Formula	Case	Theory	Remark	Result
vacant O site near the boundary between non-crystalline Hf0.5Zr0.5O2 and non-crystalline SiO2	interface 1, depth 5.6 Å into a-Hf0.5Zr0.5O2, 3 zirconium neighbors	hybrid DFT (HSE06)	one site in one model; this method missed its lab check	isotropic Zr-91 hyperfine coupling of the atom with the most spin (charge state +1) -94.1 MHz
vacant O site near the boundary between non-crystalline ZrO2 and non-crystalline Al2O3	site with 1 Al and 2 Zr neighbors in amorphous ZrO2, 1.7 Å away from interface 2	hybrid DFT (HSE06)	one site in one model; the carrier is trapped on other atoms nearby; this method missed its lab check	isotropic Zr-91 hyperfine coupling of the atom with the most spin (charge state +1) -20.3 MHz
H interstitial defect in the vicinity of the monoclinic ZrO2(001)/a-SiO2 interface	4.7 Å from interface 1 on the monoclinic ZrO2 side, bound to 1 O in charge state +1 and 3 Zr in charge state -1	hybrid DFT (HSE06)	one site in one model; the H stays a proton, with its electrons on the stack's own atoms; this method missed its lab check	isotropic Zr-91 hyperfine coupling of the atom with the most spin (charge state 0) 33.9 MHz
H interstitial near the interfaces of a Hf0.5Zr0.5O2/SiO2/Si(001) gate stack	4.8 Å into the amorphous Hf0.5Zr0.5O2 from interface 2, the first interface of SiO2 with Hf0.5Zr0.5O2, bonded to 1 O at charge +1, bonded to 1 Hf + 2 Zr at charge -1	hybrid DFT (HSE06)	one site in one model; the H stays a proton, with its electrons on the stack's own atoms; this method missed its lab check	isotropic Zr-91 hyperfine coupling of the atom with the most spin (charge state 0) -104.7 MHz